Computed values

Within harmonic transition-state theory on rev-vdW-DF2, the reaction Ni(EtCp)2* → Ni(cyclo[C(CHCH3)CHCHCHCH])(EtCp)* + H* on Ni/Si-terminated NiSi(010) (axes b < a < c) (remark: this method missed its lab check on barriers; an adsorbate's ring lies on the surface, and has nearly left its metal) is found to have a log10 of the backward rate constant in site⁻¹ s⁻¹ at 300 °C and unit coverages of -4.9.